Simulation summary

With DD-PBE0 on HSE06 geometries, we obtain for the Cl-F pair (Cl_C–Fᵢ) in 4H-SiC (4H polytype, charge +1, spin 1/2, on the hexagonal site of C, about C1 symmetry, nucleus: Si with 4 C at 1.88 to 1.90 Å and 1 Si at 2.63 Å, 2.63 Å from the atom with the most spin) (remark: rough, as it's sensitive to the k-mesh; the isotropic part lacks core polarization) an isotropic ²⁹Si hyperfine coupling a of -35.8 MHz and an axial ²⁹Si hyperfine coupling b (A∥ = a + 2b) of -1.31 MHz.

With r2SCAN on HSE06 geometries, we obtain for Au on Si's site next to Sb on Si's site in diamond cubic Si (Fd-3m) (charge -1, spin 1/2, about Cs symmetry, nucleus: Si with 4 Si at 2.36 to 2.37 Å, 5.89 Å from the atom with the most spin, mean of 2 alike) (remark: the isotropic part lacks core polarization) an isotropic ²⁹Si hyperfine coupling a of -36.4 MHz and an axial ²⁹Si hyperfine coupling b (A∥ = a + 2b) of -4.28 MHz.